Calculated properties

Q: What does HSEsol give for CuRuZn$_2$ (R$\bar{3}$m, rhombohedral)?
A: The theoretical band gap is 0.00 eV.

Task: estimate the PBEsol result for Zr substituting for V in CV2 (P-3m1) (1 in 18).
Answer: ΔE$_{sub}$ 0.94 eV